First-principles data

[r2SCAN, quasi-harmonic to first order] Mo1 P1 Zr1 (P-62m, hexagonal): mean linear thermal expansion at 300 K by r2SCAN = 6.8 10⁻⁶/K, mean linear thermal expansion from 300 to 1000 K by r2SCAN = 7.4 10⁻⁶/K, mean Grüneisen parameter at 300 K by r2SCAN = 1.77
[r2SCAN, quasi-harmonic to first order] Al1 Co2 Si1 (Fm-3m, cubic): mean linear thermal expansion at 300 K by r2SCAN = 9.5 10⁻⁶/K, mean linear thermal expansion from 300 to 1000 K by r2SCAN = 10.5 10⁻⁶/K, mean Grüneisen parameter at 300 K by r2SCAN = 1.85, thermal pressure coefficient at 300 K by r2SCAN = 6.10 MPa/K